* PbHgZn$_2$S$_4$ (lead mercury zinc sulfide) [R3m, no. 160], constrained to the CdHgZn$_2$S$_4$ lattice: MACE-MPA-0 (machine-learned potential) lowest zone-centre optic mode frequency (negative when imaginary) -26.01 cm⁻¹
* NbNi$_4$ intermetallic [I4/m, no. 87]: DFT (r2SCAN) lowest zone-centre optic mode frequency (negative when imaginary) 181.7 cm⁻¹
* SrAg2Y [Fm-3m]: hybrid DFT (HSE06) lowest zone-centre optic mode frequency (negative when imaginary) 58.12 cm⁻¹
* Nb$_2$WMoC$_4$ (niobium tungsten molybdenum carbide) [P3m1, no. 156]: PET-OMat-S (machine-learned potential) lowest zone-centre optic mode frequency (negative when imaginary) 101.0 cm⁻¹
* Mg$_2$LaAgF$_8$ (magnesium lanthanum silver fluoride) [I4/mmm, no. 139]: DFT (r2SCAN) lowest zone-centre optic mode frequency (negative when imaginary) -189.0 cm⁻¹, orientationally averaged electronic relative permittivity ε$_r$,∞ 2.454, polarization-averaged long-wavelength refractive index 1.566, optical anisotropy Δn (n$_e$ − n$_o$) 0.014
* KCaAs (potassium calcium arsenide) [P4/nmm, no. 129]: SevenNet-l3i5 (machine-learned potential) lowest zone-centre optic mode frequency (negative when imaginary) 49.63 cm⁻¹
* Ba2Al [I4/mmm]: hybrid DFT (HSE06) lowest zone-centre optic mode frequency (negative when imaginary) 61.88 cm⁻¹
* 2H graphite (C), uniaxially strained by +2% along [1-100], zero transverse strain: DFT (LDA) lowest zone-centre optic mode frequency (negative when imaginary) 45.31 cm⁻¹
* TiPtSi (titanium platinum silicide) [F-43m, no. 216]: DFT (PBEsol) lowest zone-centre optic mode frequency (negative when imaginary) 257.2 cm⁻¹, lattice thermal conductivity (κ$_{xx}$ + κ$_{yy}$ + κ$_{zz}$)/3 at 300 K 31.19 W/m-K, orientation-averaged phonon thermal conductivity at 300 K for isotopically pure material 32.69 W/m-K
* AlSeH [P1, no. 1], constrained to the GaSeH lattice: HSE06+D3(BJ) lowest zone-centre optic mode frequency (negative when imaginary) 63.30 cm⁻¹
* BaSr$_5$SSe$_3$Te$_2$ [Cm, no. 8], -0.8% strain applied along the [100] axis: DFT (r2SCAN) lowest zone-centre optic mode frequency (negative when imaginary) 50.89 cm⁻¹
* ZnLaCoAl2 [P4/mmm]: DFT (PBEsol) lowest zone-centre optic mode frequency (negative when imaginary) 58.50 cm⁻¹